Calculations on a surface Zr atom (bonded to 6 O, and to Cl of the adsorbate; 1.5 Å below the adsorbate-free surface's top heavy atom) beside intact adsorbed SiH2Cl2 on ZrO2(-111) (monoclinic, hydroxylated, bridging OH at 4.5 nm⁻²) (coverage 0.75 per nm²) with r2SCAN ΔSCF on r2SCAN+rVV10 geometries (remark: its lab check passed, but had no case like this; its calibration, in a metal, may not carry over; at best metastable, as a reacted form is lower; a bond of the surface opens; less sure for a transition metal in a compound) yield a core-level Zr 3d5/2 binding energy (from the vacuum level of the adsorbate-free surface, calibrated to one measured line) of 186.23 eV.

With ωB97X-D3(BJ), we obtain for an intermediate in the gas-phase ligand-exchange reaction TiHBr3 + BH3 → TiH2Br2 + BH2Br (singlet, with both the old and the new bonds) a B-Br distance (bond that the reaction forms) of 2.08 Å and a B-Br Mayer bond order (bond that the reaction forms) of 0.81.

Calculations on La on Hf's site next to P on Si's site in HfSiO4 (I41/amd) (charge -1, spin 1/2, about C1 symmetry, nucleus: Si with 4 O at 1.62 to 1.63 Å, 3.29 Å from the atom with the most spin) with DD-PBE0 on HSE06 geometries (remark: this charge is never the stable one) yield a net spin on the atom (in its Voronoi cell) of 0.009 electrons.

Calculations on a Ga atom (bonded to 4 O; 2.94 Å from the defect) at interstitial H (charge -1; as H on metal; nearest metals Zn at 1.6 Å, Zn at 1.8 Å, Zn at 2.6 Å, Ga at 2.9 Å and Ga at 3.4 Å) in amorphous phase of In-Ga-Zn-O with 1:3:6 cation stoichiometry with HSE06 on r2SCAN geometries (remark: such values missed their lab check; a learned potential made the glass; usually not the lowest form at this charge; includes a lasting rearrangement of the glass; the sign means little, as η is near 1) yield a quadrupole coupling C_Q of ⁷¹Ga of 15.7 MHz.